First-principles data

formula; symmetry; system; theory; remark; result
H2O/2OH defect from one additional water molecule in amorphous In-Ga-Zn-O (cation composition 2:1:2); -; at a site beside a void where it rests at charge 0 as a whole molecule, with O bonded to Zn at 2.07 Å, Fermi level at the conduction band minimum, against water vapour; DD-PBE0; "a learned potential made the glass; not checked against measurements, and a related check on crystals missed; without dispersion; one site in one model"; defect formation energy, q = 0 -0.32 eV
Cl2/Co(0001), clean surface; -; coverage 1.19 per nm², reacted: split into 2 × Cl (on Co), 1 Cl-Cl bond opened; r2SCAN+rVV10; -; shortest bond from adsorbate Cl to surface Co 2.32 Å
diamond cubic silicon; No. 227; nearest-neighbor Sb_{Si}–N_{i} pair, net magnetization 0 μB (q = +2), 1 μB (q = +1); r²SCAN; "one charge would lose its carrier to a band; such values missed their lab check"; emission FWHM at 0 K for electron capture in charge state +2 0.06 eV
amorphous InGaZnO4 cooled from the melt at 270 K/ps; -; "Zn atom (bonded to 5 O; to 4 O without the defect; 2.45 Å from the defect) at interstitial H (charge -1; as a hydroxyl; nearest metals Zn at 2.4 Å, Zn at 2.4 Å, In at 2.5 Å, Ga at 2.6 Å and In at 2.6 Å)"; r²SCAN; "such values missed their lab check; a learned potential made the glass; metals trap two of the electrons, and in HSE06 such forms are almost never as stable as charge +1"; "⁶⁷Zn C_Q -17.0 MHz; EFG tensor asymmetry 0.66"